Calculated properties

Stillinger-Weber (force field) gives ordered Cd0.2Hg0.8Se (space group I-4, No. 82) (remark: without LO-TO splitting) a maximum zone-center phonon frequency (no LO-TO splitting) of 232 1/cm.